Simulation summary

SrLa$_{8}$ (space group I4/mmm)
functional: r2SCAN meta-GGA
nearest-neighbour spacing d(La–La): 3.40 Å
first-neighbor distance r(Sr–La): 3.88 Å

Ag$_{5}$OF$_{5}$ (space group C2/m)
functional: r2SCAN meta-GGA
first-neighbor distance r(Ag–O): 2.20 Å
first-neighbor distance r(Ag–F): 2.26 Å

Mg2Au3Bi (space group P4/mmm)
functional: r2SCAN meta-GGA
first-neighbor distance r(Mg–Au): 2.79 Å
first-neighbor distance r(Au–Bi): 3.23 Å

Hf$_{3}$VRu$_{4}$ (space group P4/mmm)
functional: r2SCAN meta-GGA
first-neighbor distance r(V–Ru): 2.68 Å
first-neighbor distance r(Hf–Ru): 2.76 Å

C7H10I2N2OSe (space group P-1)
functional: r2SCAN+rVV10
first-neighbor distance r(H–I): 2.55 Å
nearest-neighbour spacing d(I–I): 2.94 Å

ScMn$_{3}$C$_{2}$ (space group Amm2)
functional: r2SCAN meta-GGA
first-neighbor distance r(Mn–C): 1.95 Å
first-neighbor distance r(Sc–C): 2.28 Å

C$_{32}$H$_{26}$CoF$_{6}$N$_{4}$O$_{6}$ (space group P$\bar{1}$)
functional: r2SCAN+rVV10
first-neighbor distance r(H–O): 0.98 Å
first-neighbor distance r(H–C): 1.07 Å
first-neighbor distance r(C–O): 1.25 Å
first-neighbor distance r(N–C): 1.32 Å
nearest-neighbour spacing d(C–C): 1.34 Å
first-neighbor distance r(C–F): 1.34 Å

Ta$_{4}$Fe$_{7}$Ge$_{6}$ (space group Im$\bar{3}$m)
functional: r2SCAN meta-GGA
first-neighbor distance r(Fe–Ge): 2.40 Å
first-neighbor distance r(Ta–Fe): 2.75 Å

Hf$_{2}$ZrRu$_{3}$ (space group P$\bar{3}$m1)
functional: r2SCAN meta-GGA
first-neighbor distance r(Hf–Ru): 2.78 Å
first-neighbor distance r(Zr–Ru): 2.80 Å

Ti$_{12}$AuGa$_{3}$ (space group Pmmm)
functional: r2SCAN meta-GGA
nearest-neighbour spacing d(Ti–Ti): 2.51 Å
first-neighbor distance r(Ti–Au): 2.83 Å
first-neighbor distance r(Ti–Ga): 2.83 Å

SrMgNi(PO4)2 (space group P-1)
functional: r2SCAN+U
first-neighbor distance r(P–O): 1.51 Å
first-neighbor distance r(Ni–O): 1.97 Å
first-neighbor distance r(Mg–O): 2.01 Å
first-neighbor distance r(Sr–O): 2.52 Å

Na$_{3}$Ca$_{3}$InP$_{4}$ (space group P6$_{3}$mc)
functional: r2SCAN meta-GGA
first-neighbor distance r(In–P): 2.53 Å
first-neighbor distance r(Na–P): 2.79 Å
first-neighbor distance r(Ca–P): 2.90 Å

BaCaOsO$_{6}$ (space group P312)
functional: r2SCAN meta-GGA
first-neighbor distance r(Os–O): 1.85 Å
first-neighbor distance r(Ca–O): 2.29 Å
first-neighbor distance r(Ba–O): 2.69 Å

strontium hexafluoroarsenate (Sr(AsF$_{6}$)$_{2}$) (space group Pm$\bar{3}$m)
functional: r2SCAN meta-GGA
first-neighbor distance r(As–F): 1.69 Å
first-neighbor distance r(Sr–F): 2.64 Å

Ce$_{3}$ReN$_{6}$ (space group Cmc2$_{1}$)
functional: r2SCAN meta-GGA
first-neighbor distance r(Re–N): 1.81 Å
first-neighbor distance r(Ce–N): 2.25 Å

LaPd$_{4}$CuSn$_{2}$ (space group R$\bar{3}$m)
functional: r2SCAN meta-GGA
first-neighbor distance r(Pd–Cu): 2.58 Å
first-neighbor distance r(Pd–Sn): 2.66 Å
first-neighbor distance r(La–Pd): 3.18 Å

Ba$_{3}$La$_{2}$YTe$_{6}$ (space group C2/m)
functional: r2SCAN+rVV10
first-neighbor distance r(Y–Te): 3.14 Å
first-neighbor distance r(La–Te): 3.25 Å
first-neighbor distance r(Ba–Te): 3.41 Å

Na3PaTi2S6 (space group C2/m)
functional: r2SCAN meta-GGA
first-neighbor distance r(Ti–S): 2.55 Å
first-neighbor distance r(Pa–S): 2.68 Å
first-neighbor distance r(Na–S): 2.79 Å

Rb$_{2}$CrU$_{3}$O$_{12}$ (space group R$\bar{3}$m)
functional: r2SCAN+U
first-neighbor distance r(Cr–O): 1.90 Å
first-neighbor distance r(U–O): 1.98 Å
first-neighbor distance r(Rb–O): 3.30 Å

Ti$_{2}$VZnN (space group P4/mmm)
functional: r2SCAN meta-GGA
first-neighbor distance r(V–N): 1.95 Å
first-neighbor distance r(Ti–N): 2.06 Å
first-neighbor distance r(Ti–Zn): 2.84 Å

LaAgSnSe$_{3}$ (space group Cmcm)
functional: r2SCAN+rVV10
first-neighbor distance r(Ag–Se): 2.62 Å
first-neighbor distance r(La–Se): 3.01 Å
first-neighbor distance r(Sn–Se): 3.06 Å

Y$_{3}$Rh$_{2}$Si$_{2}$ (space group Pbcm)
functional: r2SCAN meta-GGA
first-neighbor distance r(Rh–Si): 2.45 Å
first-neighbor distance r(Y–Rh): 2.85 Å
first-neighbor distance r(Y–Si): 2.94 Å

Li$_{2}$PtAu$_{5}$ (space group I4/mmm)
functional: r2SCAN meta-GGA
nearest-neighbour spacing d(Au–Au): 2.82 Å
first-neighbor distance r(Li–Au): 2.82 Å
first-neighbor distance r(Pt–Au): 2.82 Å

MnFe (space group C2/m)
functional: r2SCAN meta-GGA
nearest-neighbour spacing d(Mn–Mn): 2.49 Å
nearest-neighbour spacing d(Fe–Fe): 2.51 Å
first-neighbor distance r(Mn–Fe): 2.60 Å

La5ZnGa2 (space group I4/mcm)
functional: r2SCAN meta-GGA
nearest-neighbour spacing d(Ga–Ga): 2.56 Å
first-neighbor distance r(La–Ga): 3.21 Å
first-neighbor distance r(La–Zn): 3.30 Å

BaMgRhIn$_{3}$ (space group Pmma)
functional: r2SCAN meta-GGA
first-neighbor distance r(Mg–Rh): 2.60 Å
first-neighbor distance r(Rh–In): 2.81 Å
first-neighbor distance r(Ba–Rh): 3.32 Å

Rb2CuVSe4 (space group Fddd)
functional: r2SCAN+rVV10
first-neighbor distance r(V–Se): 2.30 Å
first-neighbor distance r(Cu–Se): 2.40 Å
first-neighbor distance r(Rb–Se): 3.44 Å

Ca$_{2}$InMoO$_{6}$ (space group P2$_{1}$/c)
functional: r2SCAN+U
first-neighbor distance r(Mo–O): 1.91 Å
first-neighbor distance r(In–O): 2.14 Å
first-neighbor distance r(Ca–O): 2.30 Å

Lu$_{2}$Ni$_{12}$As$_{7}$ (space group P$\bar{6}$)
functional: r2SCAN meta-GGA
first-neighbor distance r(Ni–As): 2.25 Å
first-neighbor distance r(Lu–As): 2.92 Å

NaAgSnBr$_{6}$ (space group P312)
functional: r2SCAN+rVV10
first-neighbor distance r(Sn–Br): 2.63 Å
first-neighbor distance r(Ag–Br): 2.82 Å
first-neighbor distance r(Na–Br): 2.97 Å

AuBiAs$_{2}$ (space group C2/m)
functional: r2SCAN meta-GGA
nearest-neighbour spacing d(As–As): 2.46 Å
first-neighbor distance r(Au–As): 2.59 Å
first-neighbor distance r(Bi–As): 3.00 Å

Na$_{3}$PaNp$_{2}$Se$_{6}$ (space group C2/m)
functional: r2SCAN+rVV10
first-neighbor distance r(Pa–Se): 2.90 Å
first-neighbor distance r(Np–Se): 2.95 Å
first-neighbor distance r(Na–Se): 2.99 Å